{"compound": "4H-silicon carbide", "system": "Cl at the C position paired with vanadium at the Si position, on the quasi-cubic site of C and the quasi-cubic site of Si, net spin 3 μB at charge +1 and 2 μB at charge 0", "method": "r2SCAN", "remark": "the spin is unsure; such values missed their lab check", "E_rel (q = +1, from the q = 0 geometry) [eV]": 0.40, "mean number of phonons emitted (Huang–Rhys factor) on relaxing in charge state +1 from the charge 0 geometry": 7.2, "effective vibrational energy ħΩ of the charge +1 state along the +1/0 configuration coordinate [meV]": 47, "E_rel (q = 0, from the q = +1 geometry) [eV]": 0.23, "mean number of phonons emitted (Huang–Rhys factor) on relaxing in charge state 0 from the charge +1 geometry": 4.0, "effective vibrational energy ħΩ of the charge 0 state along the +1/0 configuration coordinate [meV]": 44}